Simulation summary

Crystal, Space group, Method, Remark, Excess enthalpy over a mechanical mixture of Pnma BaPb₂ and Pnma CaPb₂ [meV/atom]
BaCaPb4, Pnma, DFT (PBEsol), doubtful: the cell and its end members may not have kept one structure, 11.74